We ran DFT (PBEsol) on ordered Sn₀.₁Ge₀.₇Si₀.₂ (R3m, No. 160) and found that its density of states within about 0.4 eV of the Fermi level is 0.070 states/eV per atom.